r2SCAN gives an In atom (bonded to 6 O at 2.08 to 2.49 Å) in amorphous InGaZnO₄ quenched at 270 K/ps (defect-free, quenched sample 4) (remark: such values missed their lab check, which had only other elements; a learned potential made the glass) a ¹¹⁵In NMR quadrupolar coupling parameter C_Q of -199 MHz and an asymmetry ηQ of the quadrupole coupling tensor of 0.79. rev-vdW-DF2 gives the band of the symmetric C-H stretch of CH3 bonded to C (mixed with the antisymmetric C-H stretch of CH3 bonded to N; one mode per cell) at the reacting site after the step O-H* + O-Hf(NEtMe)3* → (O)2Hf(NEtMe)2* + HNEtMe (earlier: Hf(NEtMe)4 binds at O-H and loses NEtMe as HNEtMe) on amorphous SiO2 with 4.1 OH per nm² (1.5 nm² cell) (remark: not checked against measurements; one small patch, and a learned potential made the glass; the product may have lower forms) an infrared band strength per cell for out-of-plane polarisation of 2.8 km/mol.